Calculated properties

* cubic perovskite SrSiO3, neutral antisite Sr on the Si sublattice (SrSi), 40-atom cell, from the pure elements: SevenNet-0+D3(BJ) (machine-learned potential) defect formation energy 6.9 eV